Computed values

With r²SCAN+rVV10, we obtain for Hf(NMe2)4 adsorbed on hydroxylated bixbyite In2O3(111), with 3.4 bridging OH per nm² (molecular adsorption, coverage 0.56 nm⁻²) (remark: at best metastable, as a reacted form is lower in r2SCAN+rVV10; a bond of the surface opens) a shortest bond from adsorbate N to surface In of 2.28 Å, a shortest bond from adsorbate Hf to surface O of 2.21 Å, a largest change in Hf-N bond length on adsorption of 0.207 Å, a largest change in C-N bond length on adsorption of 0.028 Å and a largest change in C-H bond length on adsorption of -0.013 Å.
With r2SCAN meta-GGA, we obtain for the (V$_{As}$ + H$_{i}$) complex in cubic AlAs (charge -2, Cs symmetry, atom: the defect's H, with 2 Al as neighbours) a single-atom (Einstein) wavenumber (stiffest axis, with all other atoms held) of 1842 cm-1, a single-atom (Einstein) wavenumber (middle axis, with all other atoms held) of 442 cm-1 and a single-atom (Einstein) wavenumber (softest axis, with all other atoms held) of 410 cm-1.
Calculations on HNEtMe adsorbed on bare Si(100), with buckled dimers (p(2×2)) (molecular adsorption, coverage 0.85 nm⁻²) with r²SCAN+rVV10 yield a deformation energy of the surface of 0.26 eV, a deformation energy of the adsorbate of 0.13 eV, an interaction energy of the deformed adsorbate and surface of -2.45 eV and a nonlocal dispersion term of the adsorption energy of -0.32 eV.
With r2SCAN meta-GGA, we obtain for a Zn atom (bonded to 4 O; 3.84 Å from the defect) at interstitial H (charge +1; as a hydroxyl; nearest metals Zn at 2.3 Å, In at 2.6 Å, In at 2.7 Å, In at 2.8 Å and In at 2.9 Å) in amorphous In-Ga-Zn-O (In:Ga:Zn = 5:1:3) (remark: such values missed their lab check; a learned potential made the glass; the sign means little, as η is near 1) a quadrupole coupling C_Q of ⁶⁷Zn of 23.1 MHz and a field-gradient asymmetry η of 0.96.
With HSE06 ΔSCF on r²SCAN+rVV10 geometries, we obtain for an N atom (bonded to 2 C and Si, and to Si of the surface) of intact adsorbed trimethyl(pyrrolidino)silane on dried amorphous SiO2, with strained, exposed Si and 1.4 free OH per nm² (coverage 0.69 per nm²) (remark: its lab check passed, but had no case like this; one small patch, and a learned potential made the glass; the surface is metastable, as it has a lower form) a core-level N 1s binding energy (from the vacuum level of the adsorbate-free surface, calibrated to one measured line) of 406.01 eV.
Calculations on orthorhombic LaZn$_{2}$ [#74] (r2SCAN-optimized geometry with lattice parameters a < c < b) with LAK yield a mean Fermi velocity of 4.01 ×10⁵ m/s.
Calculations on CH$_{2}$CHCHC* decomposition to CHCHCHC* + H* on the Si termination of C49-TiSi$_{2}$(021) in the a < c < b cell setting with optB88-vdW//rev-vdW-DF2 (remark: the same calculation in rev-vdW-DF2 missed its lab check) yield an activation barrier from the adsorbed reactant of 0.95 eV.
With optB88-vdW//rev-vdW-DF2, we obtain for the surface reaction Al(N(CH$_{3}$)$_{2}$)3F(ads) → Al(N(CH$_{3}$)$_{2}$)2F(ads) + N(CH$_{3}$)$_{2}$(ads) on IrAl(110) with mixed Al/Ir termination (remark: the same calculation in rev-vdW-DF2 missed its lab check) an activation barrier from the adsorbed reactant of 0.36 eV.
With PBEsol + Landauer transport, we obtain for the Σ67 (337)[1-10] symmetric tilt grain boundary in rock-salt TiN (remark: the same calculation in r2SCAN missed its lab check on pure metals' clean boundaries) a specific resistance of 1.63 fΩ m², a mean electron reflection probability of 67.4 % and a Landauer conductance per area of 0.4129 ×10¹⁵ S/m².
Calculations on a freestanding nanowire (growth direction [110], diameter 0.8 nm) of tetragonal AsNb [#109] (wire stoichiometry Nb$_{7}$As$_{7}$, 14 atoms in the 1D unit cell) with RPBE on rescaled r²SCAN geometries (remark: partly reconstructed from the ideal cut) yield a density of states at the Fermi level of 0.467 states/(eV atom).
Calculations on an adlayer of NH on Al-terminated θ-CuAl2(001) (1.46 nm² cell) with optB88-vdW//rev-vdW-DF2 (remark: not checked against measurements) yield a mean formation energy per adsorbate (0.7 per nm², against NH3(g) and H2(g)) of -1.46 eV, a mean formation energy per adsorbate (2.7 per nm², against NH3(g) and H2(g)) of -1.62 eV and a mean formation energy per adsorbate (5.5 per nm², against NH3(g) and H2(g)) of -1.64 eV.
With PBEsol on rescaled r²SCAN geometries, we obtain for an additional F atom in a-Ti$_{35}$Al$_{15}$N$_{50}$ (in one cell, at the highest saddle of the easiest endless path, with nearby atoms Ti 2.00, Al 2.27, N 2.28 Å away, without zero-point energy) (remark: not checked against measurements; a most stable site has a host atom moved to another place, and a lower one may have been missed; for H in metallic glasses such barriers are mostly above the measured ones; a learned potential made the glass) an activation energy of diffusion of 2.32 eV.